r²SCAN+rVV10 gives AgTlSnCl$_5$F (P1) a longest Tl bond length in the first coordination shell of 2.615 angstrom.